Task: estimate the hybrid DFT (HSE06) result for Ga2GeSe (I-42d).
Answer: formation energy -0.35 eV per atom

Task: estimate the DFT (PBEsol) result for monoclinic AsCdGeSb (Cc).
Answer: lattice constant a 8.705 Å, lattice constant b 8.703 Å, lattice constant c 7.244 Å, density 5.693 g/cm³, mean distance to the nearest neighbour 2.546 Å and β of the conventional cell 125.8 °